Calculated properties

Crystal; Symmetry; Case; Method; Result
Ta2Nb2AsBi3; No. 5; under biaxial strain of -2% in the (001) plane; DFT (PBE); density of states N(E) averaged over approximately E_F ± 0.2 eV 0.253 states/eV per atom
Mg3PAs; No. 67; -1.2% uniaxial deformation along [001]; PET-OMAD-S+D3(BJ) (machine-learned potential); "strain-induced change in total energy 0.907 meV atom⁻¹; uniaxial stress (tension positive) -1.130 GPa"